DFT results

Within PBEsol, tetragonal Cu₄Co₄Pt₂MnNi in #139 is found to have a ΔH_mix relative to Cu₂Co₂PtNi (P4/mmm) and Cu₂Co₂PtMn (P4/mmm) of -36.31 meV/atom, a Poisson's ratio (Voigt–Reuss–Hill average) of 0.301, a longitudinal wave velocity of the polycrystalline aggregate of 5.283 km/s, a transverse elastic wave velocity in the polycrystal of 2.818 km/s and a Debye temperature ΘD from the average sound velocity of 411.1 K.